Computed values

compound  space group  case  method  result
GeBrCl$_2$  #15  -  r2SCAN+rVV10  atomic volume 25 Å³ per atom
Ca8Pd  Fm-3m  -  r2SCAN meta-GGA  atomic volume 40 Å³ per atom
vasilite (Pd$_{16}$S$_7$)  -  -  r2SCAN meta-GGA  elastic shear modulus 35 GPa; Young's modulus 97 GPa
(110) WErB$_4$ surface  #55  -  r2SCAN meta-GGA  surface energy γ 2.8 J/m²
(11$\bar{2}$0) Sn$_2$As surface  #164  -  r2SCAN+rVV10  surface energy γ 0.6 J/m²
YScZnC2  I4mm  temperature: 300  Boltzmann equation in PET-MAD, on a structure that the potential relaxed and DFT didn't  direction-averaged lattice thermal conductivity at 300 K from the phonon BTE with a machine-learning interatomic potential 8.73 W/(m K); lattice thermal conductivity along the most conductive direction at 300 K from the Boltzmann transport equation with a machine-learned potential 9.16 W/(m K); lowest directional lattice thermal conductivity at 300 K from the Boltzmann transport equation with a machine-learning interatomic potential 7.87 W/(m K); ratio of largest to smallest principal lattice thermal conductivity at 300 K from the phonon Boltzmann equation with a machine-learnt potential 1.16; isotropic average of κ$_l$ at 300 K in the absence of isotopic disorder (MLFF-based Boltzmann transport calculation) 9.01 W/(m K); phonon ⟨Γ/ω⟩ at 300 K (MLIP, BTE) 1.82 %
AlTlSe$_3$  #9  -  r2SCAN+rVV10  enthalpy of formation -0.6 eV atom⁻¹
TaHoF$_8$  #66  -  r2SCAN meta-GGA  ρ 4.98 g/cm3; energy above the lowest-energy combination of other phases 41 meV per atom
Ru$_3$W  #194  -  r2SCAN, quasi-harmonic to first order  r²SCAN orientation-averaged coefficient of linear thermal expansion at 300 K 6.8 ppm/°C; r²SCAN mean coefficient of linear thermal expansion (CLTE) between 300 and 1000 K 7.2 ppm/°C; r2SCAN Grüneisen parameter γ at 300 K 2.34; r2SCAN thermal pressure coefficient at 300 K 6.67 MPa/K
GeB2O5  P21  -  HSE06 hybrid DFT  net magnetization 0.0 μ_B/atom
Rb$_2$Si$_4$O$_9$  #2  -  an optimally tuned hybrid with spin-orbit coupling  calculated band-gap energy 8.3 eV
ZnCuSe$_2$  #156  -  r2SCAN meta-GGA  bulk modulus B 69 GPa
(10$\bar{1}$2) Nb$_3$C$_2$N surface  #194  -  r2SCAN meta-GGA  surface energy γ 2.2 J/m²
Pb$_2$GeTa$_4$O$_{13}$  #4  -  Boltzmann equation in r2SCAN  r2SCAN average phonon linewidth-to-frequency ratio at 300 K 17.3 %
NaGaTe2  Pmc21  -  r2SCAN meta-GGA  net magnetization 0.0 μ_B/atom
HfCu$_3$Te$_3$I  #160  temperature: 300  Boltzmann equation in r2SCAN+rVV10  κ$_l$,avg (300 K, phonon BTE, r2SCAN) 1.03 W/(m K); lowest directional κ$_L$ at 300 K (r2SCAN, phonon BTE) 0.86 W/(m K); max-to-min anisotropy ratio of the phonon thermal conductivity at 300 K from r²SCAN BTE calculations 1.60; r2SCAN BTE mode-averaged phonon linewidth normalized by frequency at 300 K 4.59 %; r2SCAN BTE coherent share of κ$_{lat}$ at 300 K 7.25 %